[harmonic transition-state theory on optB88-vdW//rev-vdW-DF2] the reaction CH3C(N)NH2* → CH3C(N)NH* + H* on Co(0001) (remark: the same calculation in rev-vdW-DF2 missed its lab check on barriers): lg(k_fwd/s⁻¹) at 200 °C = 2.8, lg(k_fwd/s⁻¹) at 300 °C = 4.4, lg(k_fwd/s⁻¹) at 400 °C = 5.6, lg(k_rev/s⁻¹) at 300 °C, site-normalised, unit coverages = 4.2
[harmonic transition-state theory on r2SCAN+rVV10//rev-vdW-DF2] decomposition of adsorbed CH2NH to adsorbed CHNH and adsorbed H on the silicon-terminated (10-11) face of hexagonal MoSi2 (remark: the same calculation in rev-vdW-DF2 missed its lab check on barriers): lg(k_fwd/s⁻¹) at 200 °C = 3.6, lg(k_fwd/s⁻¹) at 300 °C = 5.2, lg(k_fwd/s⁻¹) at 400 °C = 6.4, lg(k_rev/s⁻¹) at 300 °C, site-normalised, unit coverages = 3.7, common logarithm of the reaction probability per molecule striking the surface from the gas at 300 °C = 0.0
[harmonic transition-state theory on RPBE//rev-vdW-DF2] surface reaction CHCHCHCO_ads → CHCHCH_ads + CO_ads over Rh(211): lg(k_fwd/s⁻¹) at 200 °C = 13.0, lg(k_fwd/s⁻¹) at 300 °C = 13.1, lg(k_fwd/s⁻¹) at 400 °C = 13.1, lg(k_rev/s⁻¹) at 300 °C, site-normalised, unit coverages = 2.7
[harmonic transition-state theory on r2SCAN+rVV10//rev-vdW-DF2] reaction TiNF* + H* → TiN* + HF* on N/Ti-terminated TiN(100) (remark: the same calculation in rev-vdW-DF2 missed its lab check on barriers; freeing the products takes more than this barrier; a reactant or product has no intact minimum): lg(kf/s⁻¹) at 200 °C, site-normalised, unit coverages = -12.1, lg(kf/s⁻¹) at 300 °C, site-normalised, unit coverages = -7.7, lg(kf/s⁻¹) at 400 °C, site-normalised, unit coverages = -4.6